Computed values

We ran r2SCAN on O-deficient site (V_O) with 2 F added, close to the a-HfO2/a-InGa3Zn2O8 interface (d_int = 2.0 Å (in a-HfO2, from interface #1)) (remark: one site in one model; includes a wider rearrangement of the stack; a lower structure may be missing; not checked against measurements) and found that its binding energy (positive if bound) relative to 2 separate atoms of interstitial F 4.0 Å into the amorphous HfO2, Fermi level at the VBM of amorphous InGa3Zn2O8 is -0.30 eV, its interstitial-F binding energy (positive if bound) relative to 2 separate F_i 4.0 Å into amorphous HfO2, Fermi energy at the a-InGa3Zn2O8 gap center is 0.29 eV and its Eb (positive = bound) vs. 2 isolated interstitial F atoms 4.0 Å into a-HfO2, EF at the CBM of a-InGa3Zn2O8 is 0.29 eV.